Computed values

1. hydroxyl-terminated α-Al₂O₃(0001) (15.3 μ-OH/nm²), band of the C-C stretch of CH bonded to two C and Ru (mixed with the bend of CH bonded to two C and Ru; scissor of CH2 bonded to two C; one mode per cell) at the reacting site after the step Ru(chd)(CO)3 → Ru(chd)(CO)2* + CO (chd = 1,3-cyclohexadiene), supercell cross-section 1.4 nm²: rev-vdW-DF2 (remark: not checked against measurements; the product may have lower forms) IR intensity per cell from the dynamic dipole normal to the surface 0.0 km/mol
2. HfO₄Zr (#7), S substitutional on O, 2Hf+1Zr-coordinated O site (mean 2.11 Å), net spin polarization 0 μB in the +2 charge state and 1 μB in the +1 charge state, +1 state taken in its metastable configuration: DD-r2SCAN (remark: a lower electronic state was found; one charge is never the lowest (negative U); the host also self-traps holes; such values missed their lab check) Franck-Condon photoionization energy for hole release from charge +2 5.60 eV
3. Na-doped KTaO₃ perovskite (2 Na replacing K per 8 f.u.), SG P4/mmm, 1 SQS cell, unstressed: DD-PBE0 on r2SCAN+rVV10 geometries (remark: not checked against measurements; its symmetry isn't settled) calculated energy band gap 3.82 eV
4. clean bixbyite Sc₂O₃(111), ligand transfer O* + CCl4 → O-CCl3* + Cl*, which hands Cl to a top Sc atom (originally bonded to 5 O), 1.67 nm^2 surface supercell: HSE06-D3(BJ)//r2SCAN+rVV10 (remark: not checked against measurements) E_ads of the reactant prior to reaction (more negative = stronger binding) -1.00 eV
5. (101) surface of α-cristobalite SiO₂ with a single-silanol density of 4.9 nm⁻², C atom (in C3H7O2V; bonded to H, O and 2 C) of the adsorbed product of the step O-VO(OiPr)2* + H → O-VO(OiPr)* + iPrOH (earlier: VO(OiPr)3 binds at O-H and loses OiPr as iPrOH), surface coverage 0.61 nm⁻²: PBEsol ΔSCF on r2SCAN+rVV10 geometries (remark: its lab check passed, but had no case like this; the product may have lower forms) C 1s binding energy (referenced to the vacuum level of the adsorbate-free surface, calibrated to one measured line) 291.53 eV
6. β-Si₃N₄(0001) surface with 6.0 NH₂ groups and 6.0 NH groups per nm², etch step (*N)2(*NH)Si(OH) + H2O(g) + NH3(g) → (*N)(*NH)Si(OH)2 + *NH + NH3(g) (H2O breaking the Si-N back bond (to *N), with NH3 as the proton's relay), supercell cross-section 1.50 nm²: transition-state theory on RPBE//r2SCAN+rVV10 (remark: r2SCAN+rVV10 missed its lab check on barriers; this method's largest rise lies between other states) log₁₀ of the surface reaction rate constant k (s⁻¹) from the adsorbed state at 25 °C -32.7, log₁₀ of the surface reaction rate constant k (s⁻¹) from the adsorbed state at 250 °C -13.7
7. the first transition state in the aqueous cleavage of the Si-F bond of Si(OH)3-F by OH⁻, 6 further explicit waters, etchant at 1 mol/L, associative path; at this point: Si-O forms and H transfer: ωB97M-V/SMD//B3LYP-D4 Wiberg bond index (WBI) for the Si-F bond to the departing group 0.57, IAO charge on the central Si atom 1.95 e, leaving-fluorine IAO charge -0.62 e, Wiberg bond index of the forming Si–O bond 0.16
8. the gas-phase protolysis TaH2F3 + H2 → TaH3F2 + HF: PW6B95-D3(BJ)//ωB97X-D3(BJ) (remark: the same calculation in ωB97M-V missed its lab check on activation energies; the saddle lies below the separated products) activation enthalpy ΔH‡ at 298 K for the singlet pathway from isolated reactants 140.4 kJ mol⁻¹
9. P at a subsurface interstitial site of Pt(111), 2.1 P nm⁻², minimum-energy subsurface site no deeper than 2.15 Å: rev-vdW-DF2 largest shift in a host atom's position 0.65 Å, strain energy in the host matrix 2.19 eV
10. TeZn, Mg substitutional on Zn, neutral defects at 1e20 cm⁻³: PBEsol (partly with r2SCAN force constants) + T-matrix and Boltzmann transport (remark: the same calculation in r2SCAN missed its lab check; the change in the bonds probably reaches beyond the atoms calculated) loss of lattice thermal conductivity (LTC) at 300 K 18 %, additional thermal resistivity at 300 K 10 m K/kW
11. aqueous-phase oxidation of Si(GeH₃)(OH)₂-GeH₃ (a model cluster for SiGe) with H₂O₂ at the Si-Ge bond, stepwise oxidation mechanism, +1 explicit H2O, 1 M etchant: r2SCAN-D4/SMD//B3LYP-D4 (remark: this method missed its lab check; the change with temperature is unreliable; ωB97M-V's barriers for Ge and SiGe are far above those from measured etch rates) log10 of the Eyring rate constant per bond (s⁻¹) at 80 °C and 1 M etchant -1.1
12. HF-mediated Si–O bond scission in the SiO₂ model cluster SiF₃-OSiH₃ in water, 2 additional explicit water molecules, 1 M etchant, associative mechanism: ωB97M-V/SMD//B3LYP-D4 (remark: this method missed its lab check) overall free-energy barrier ΔG‡ (25 °C, largest climb from the reactants or any earlier minimum) 42.5 kJ mol⁻¹, log10 of the Eyring rate constant per bond (s⁻¹) at 25 °C and 1 M etchant 5.4, log k2 (Eyring, per bond, k2 in M⁻¹ s⁻¹, 25 °C, infinite dilution) 5.4
13. OZn, N substitutional on O adjacent to a Na substitutional on Zn, charge +4, C1 symmetry, local vibrational mode: the 3rd highest of 5 found about its light atoms: PBEsol at r2SCAN's lattice (remark: its lab check passed, but had no case like this; further local modes may be missing) harmonic wavenumber 820 1/cm
14. amorphous multicomponent oxide with In, Ga and Zn cations in a mole ratio of 5:1:3, H atom (of a hydroxyl; nearest O at 0.978 and 1.81 Å; its O has Zn at 2.04 Å (which has 4 O), Zn at 2.04 Å (4 O), In at 2.26 Å (6 O)) at interstitial H (charge -1; as a hydroxyl; nearest metals Zn at 2.6 Å, In at 2.6 Å, Ga at 2.6 Å, Zn at 2.6 Å and Ga at 2.7 Å): LAK on r2SCAN geometries (remark: such values missed their lab check, which had only other elements; a learned potential made the glass; it may ionize in a larger cell; metals trap two of the electrons, and in HSE06 such forms are almost never as stable as charge +1; includes a lasting rearrangement of the glass) C_Q(²H) 0.247 MHz, electric field gradient asymmetry parameter 0.03
15. the reaction AlH2(hfac)* → AlH(hfac)* + H* on Cu(111), hfac: hexafluoroacetylacetonate: optB88-vdW//rev-vdW-DF2 (remark: the same calculation in rev-vdW-DF2 missed its lab check; a bond is so stretched that an adsorbate may be little more than its pieces; the saddle is mainly another motion than the bond's breaking) energy barrier for the surface reaction from the adsorbed initial state 0.02 eV
16. Ni(111) (clean surface), ordered monolayer of the phosphonic acid C11H25O3P (R-PO(OH)2 → RPO3H* + ½ H2, R = undecyl), 4.81 molecules/nm², 1 per cell: rev-vdW-DF2 (remark: this kind of calculation missed its lab check; such changes were mostly too negative) work-function modification Δϕ due to the coating -1.32 eV
17. thermal ALD of Ir on Ir(100) from Ir(EtCp)(cod), then N2H4, doses: 10 Pa for 2 s then 100 Pa for 10 s, with 5 s purges, cod: 1,5-cyclooctadiene: a mean-field microkinetic model on RPBE//rev-vdW-DF2 (worse than guessing on published processes) (remark: this model missed its lab check; the model has no sink for the precursor's carbon, so any that stays limits growth; no growth of Ir; that may be false, as this functional puts deposition too far uphill) net Ir growth per cycle at 100 °C 0.00 atoms/nm², net Ir growth per cycle at 200 °C 0.00 atoms/nm², net Ir growth per cycle at 300 °C 0.00 atoms/nm², net Ir growth per cycle at 400 °C 0.00 atoms/nm²
18. amorphous multicomponent oxide with In, Ga and Zn cations in a mole ratio of 2:1:3, O atom (bonded to 3 In and 1 Zn at 2.17 to 2.27 Å), defect-free, melt-quenched sample 4: HSE06 on r2SCAN geometries (remark: such values missed their lab check; a learned potential made the glass) C_Q (e²qQ/h) of ¹⁷O -2.03 MHz
19. a-InZnO (In:Zn = 5:1), In atom (bonded to 5 O; 3.96 Å from the defect) at an O vacancy (charge 0; the missing O was bonded to 3 In and 1 Zn; nearest metals In at 2.1 Å, Zn at 2.1 Å, In at 2.1 Å, In at 2.4 Å and In at 3.8 Å): r2SCAN meta-GGA (remark: not checked against measurements; a learned potential made the glass; it may ionize in a larger cell; with the core hole its sign may differ) initial-state contribution to the In 1s binding energy shift from the average over In atoms in the defect-free film -0.26 eV, In 1s binding energy shift in the initial-state approximation, relative to the same atom without the defect 0.12 eV
20. hydroxylated monoclinic ZrO₂(001), with 7.5 bridging OH per nm², reaction O-H* + TaCl5 → O-TaCl4* + HCl (first ligand exchange), slab area 1.07 nm² per cell: r2SCAN+rVV10 slab HOMO energy vs. vacuum before reaction -7.10 eV, pre-reaction slab LUMO (vs. vacuum) -2.71 eV, highest occupied orbital energy E_HOMO of the reacted slab (vacuum level at zero, any gaseous product desorbed) -7.62 eV, lowest unoccupied orbital energy of the slab on the vacuum scale after the step, once any gaseous product has left -4.09 eV
21. amorphous In-Ga-Zn oxide (In:Ga:Zn = 1:3:6), Zn atom (bonded to 4 O; 2.67 Å from the defect) at an O vacancy (charge +2; the missing O was bonded to 1 Ga and 3 Zn; nearest metals Ga at 2.0 Å, Zn at 2.1 Å, Zn at 2.7 Å, Zn at 2.8 Å and Ga at 3.4 Å): r2SCAN meta-GGA (remark: such values missed their lab check; a learned potential made the glass) C_Q(⁶⁷Zn) 32.5 MHz, electric field gradient asymmetry parameter 0.31
22. cubic Rh (#225), freestanding 1.14 nm thick membrane with (100) surface orientation, made, slab of 6 atomic layers, ordered Cl adlayer (6.9 atoms/nm²) on the top surface, 300 K, transport along [011]: r2SCAN meta-GGA (remark: not checked against measurements; magnetic here, unlike the bulk, perhaps spuriously; functionals differ widely on its moments) ballistic conductance per unit width at E − EF = -0.2 eV 19.6 G₀/nm, ballistic conductance per unit width at E − EF = -0.1 eV 19.1 G₀/nm, ballistic conductance per unit width at E − EF = +0.1 eV 19.4 G₀/nm, ballistic conductance per unit width at E − EF = +0.2 eV 19.4 G₀/nm
23. the reaction SiH2F* → SiH2* + F* on Si-terminated ZrSi2(021) (axes c < a < b): optB88-vdW//rev-vdW-DF2 (remark: not checked against measurements) energy of reaction with all species adsorbed separately -0.08 eV
24. GaAl3P4 (P-43m), Pt on Al's site, an ordered alloy: DD-RSH-CAM nearest-neighbour distance dNN of Pt (neighbour: P), charge +2 2.31 Å, displacement of Pt from the lattice site in charge state +2 0.05 Å, nearest-neighbour distance dNN of Pt (neighbour: P), charge +1 2.32 Å, displacement of Pt from the lattice site in charge state +1 0.10 Å, nearest-neighbour distance dNN of Pt (neighbour: P), charge 0 2.32 Å, displacement of Pt from the lattice site in charge state 0 0.19 Å
25. gas-phase insertion reaction of SiF₂ with HfI₄ giving Hf(SiF₂I)I₃: collision-limit rate theory on r2SCAN-D4//ωB97X-D3(BJ) (remark: the same calculation in ωB97M-V missed its lab check on rates; no saddle was found, and the real rate may be far lower; may be far slower at low pressure; the bond is only partly broken in the product) log10 k∞ at 100 °C (upper limit, k∞ in cm³ molecule⁻¹ s⁻¹) -9.5, log10 k∞ at 200 °C (upper limit, k∞ in cm³ molecule⁻¹ s⁻¹) -9.5, log10 k∞ at 300 °C (upper limit, k∞ in cm³ molecule⁻¹ s⁻¹) -9.6, log10 k∞ at 400 °C (upper limit, k∞ in cm³ molecule⁻¹ s⁻¹) -9.9
26. clean hexagonal 4H-SiC(112̄0), Si atom (in ClH2Si; bonded to 2 H and Cl, and to C of the surface) of reacted SiH2Cl2 (split into ClH2Si (on C and Si) and Cl (on Si)), surface coverage 0.93 nm⁻²: r2SCAN+rVV10 (remark: other products may be lower) shortest Si–H bond 1.47 Å, length of the longest silicon–hydrogen bond 1.51 Å, Si–Cl bond length 2.15 Å, adsorbate–substrate bond distance d(Si–C) 1.83 Å, z − z(top heavy atom of the adsorbate-free surface) 1.5 Å
27. gas-phase ligand-exchange reaction SiBr₄ + TiCl₄ → SiBr₃Cl + TiBrCl₃: transition-state theory with Eckart tunneling on r2SCAN-D4//ωB97X-D3(BJ) (remark: not checked against measurements) log10 of the bimolecular rate constant in cm³/(molecule·s) at 100 °C (high-pressure limit) -31.8, log10 of the bimolecular rate constant in cm³/(molecule·s) at 200 °C (high-pressure limit) -28.2, log10 of the bimolecular rate constant in cm³/(molecule·s) at 300 °C (high-pressure limit) -25.8, log10 of the bimolecular rate constant in cm³/(molecule·s) at 400 °C (high-pressure limit) -24.1
28. monoclinic GaInO₄Zn (#10), Re substitutional on Ga, Ga and Zn ordered in rows, charge +1, spin 3/2, about C1 symmetry, nucleus: Zn with 4 O at 1.95 to 1.98 Å, 3.52 Å from the atom with the most spin: HSE06 hybrid DFT (remark: the isotropic part lacks core polarization) a_iso(⁶⁷Zn) 9.03 MHz, ⁶⁷Zn anisotropic hyperfine constant b (A∥ = a + 2b) 0.50 MHz
29. amorphous In-Ga-Zn oxide (In:Ga:Zn = 1:4:1), Zn atom (bonded to 4 O at 1.93 to 2.00 Å), defect-free, quenched sample 4: HSE06 on r2SCAN geometries (remark: such values missed their lab check; a learned potential made the glass) C_Q(⁶⁷Zn) -19.6 MHz
30. alpha-Bi₂Se₃, Ti interstitial defect, Δμi = 0 for all elements, relative to the elemental phases: rev-vdW-DF2 with HSE06 band edges (remark: a lower state may be missing; not checked against measurements) defect formation energy E^f for a mid-gap Fermi level -1.55 eV, defect charge state q (EF at midgap) 4 e
31. SiF2I2 adsorbed on Si/Ti-terminated Ti5Si3(0001): detailed balance with unit sticking on RPBE//rev-vdW-DF2 (remark: the same calculation in rev-vdW-DF2 missed its lab check on binding energies; the program warned about an electronic state; an adsorbate has partly split) log10(k_des/s⁻¹) at 200 °C 4.6, log10(k_des/s⁻¹) at 300 °C 6.7, log10(k_des/s⁻¹) at 400 °C 8.2
32. amorphous multicomponent oxide with In, Ga and Zn cations in a mole ratio of 1:3:2, O atom (bonded to 1 Ga and 3 Zn; 2.96 Å from the defect) at interstitial H (charge +1; as a hydroxyl; nearest metals Ga at 2.3 Å, Ga at 2.4 Å, Zn at 2.5 Å, Zn at 2.9 Å and Ga at 3.1 Å): r2SCAN meta-GGA (remark: such values missed their lab check; a learned potential made the glass; includes a lasting rearrangement of the glass) C_Q (e²qQ/h) of ¹⁷O 1.76 MHz, electric field gradient asymmetry parameter 0.76